First-principles data

HSE06-D3(BJ)//r2SCAN+rVV10 with a ωB97M-V cluster correction gives the reaction GeH2(g) + Cl* → GeH2Cl* (insertion in a surface bond) at a surface Si atom that is rebonded to a step on Cl-covered Si(001)-2×1 with rebonded SB steps (4.73 nm² cell) (remark: not checked against measurements) an adsorption energy before reaction (negative if bound) of -1.09 eV and a reaction energy (from the separated reactants to the product) of -1.79 eV.